| Formula | Symmetry | Method | Remark | Result |
|---|---|---|---|---|
| LaLuO2 | R-3m | r2SCAN | - | ΔH_f -3.12 eV per atom |
| Cs2AgTaSe4 | Fddd | r2SCAN+rVV10 | - | selenium 4p band centre (filled states only, valence band top at zero) -1.88 eV |
| RhCu6Au2 | P6/mmm | r2SCAN | - | cell volume per atom 13.2 Å³ per atom |
| Ti2In | I4/mmm | r2SCAN | metallic, and in good metals electrons carry most of the heat | ratio of bulk modulus to shear modulus 2.46; longitudinal wave speed c_L 5.10 km s⁻¹; sound velocity v_T (shear mode) 2.62 km s⁻¹; mean sound speed 2.93 km s⁻¹; Debye temperature T_D 330 K; amorphous limit of the lattice thermal conductivity 0.82 W/(m·K) |
| orthorhombic PrBO3 | - | r2SCAN | - | m_e* (DOS) 3.7 m_e; effective density of states for electrons at T = 300 K 1.8e+20 cm⁻³; energy separation to the next conduction band 0.00 eV; effective mass of holes 1.3 m_e; density of states effective mass of holes 3.5 m_e; effective valence band density of states (300 K) 1.7e+20 cm⁻³ |
| CsBa2Ti2F11 | I-4m2 | HSE06 | - | calculated bandgap energy 3.24 eV |
| Sc3PdSi3 | C2/m | r2SCAN | - | 44 component of the elastic stiffness tensor in Voigt notation 83.6 GPa; 55 component of the elastic stiffness tensor in Voigt notation 70.0 GPa; 66 component of the elastic stiffness tensor in Voigt notation 79.1 GPa; 15 component of the elastic stiffness tensor in Voigt notation 3.7 GPa; 25 component of the elastic stiffness tensor in Voigt notation 1.8 GPa; 35 component of the elastic stiffness tensor in Voigt notation 5.1 GPa |
| CsRbTlSb | Imm2 | r2SCAN+rVV10 shifted to the HSE06 gap | - | calculated excess of the optical onset over the energy gap 0.65 eV; lowest photon energy with direct absorption coefficient α_dir ≥ 10 μm⁻¹ 1.26 eV; optical absorption coefficient for vertical transitions at a wavelength of 589 nm 26 per μm; photovoltaic efficiency limit of a 0.5 μm film from direct optical transitions 3.6 % |
| Ba3Ag4Ga4 | Immm | r2SCAN | - | 5p orbital population per Ba atom (occupied states) 6.0; occupied Ba 5p band centre relative to E_F -13.78 eV; 4d orbital population per Ag atom (occupied states) 9.8; occupied Ag 4d band centre relative to E_F -5.08 eV; 4s orbital population per Ga atom (occupied states) 1.6; occupied Ga 4s band centre relative to E_F -5.89 eV |
| Ba2La2NiTe2O12 | R-3 | r2SCAN+U | - | mean Bader atomic volume of barium 22.3 Å3; mean Bader atomic volume of lanthanum 17.4 Å3; mean Bader atomic volume of nickel 9.0 Å3; mean Bader atomic volume of tellurium 8.5 Å3; mean Bader atomic volume of oxygen 12.9 Å3 |
| V2FeRh | Pmma | r2SCAN | - | average Bader charge of V 0.95 e; average Bader charge of Fe -0.73 e; average Bader charge of Rh -1.17 e |
| Co3TeO8 | R-3m | r2SCAN+U+rVV10 | - | density 5.66 g/cm3 |
| C4H5N5O4 | Pc | r2SCAN+rVV10 | - | electron effective mass 5.00 m_e |
| YMg6Ti | P4/mmm | r2SCAN | - | maximum local spin magnetic moment μ_spin within a sphere 1.84 μ_B |
| Fe6Rh5Pt | P2/m | r2SCAN | - | average Bader charge of Fe 0.70 e; average Bader charge of Rh -0.63 e; average Bader charge of Pt -1.05 e |
| TiPdCuAl | F-43m | r2SCAN | - | 11 component of the elastic stiffness tensor in Voigt notation 186 GPa; 12 component of the elastic stiffness tensor in Voigt notation 149 GPa; 44 component of the elastic stiffness tensor in Voigt notation 95.7 GPa |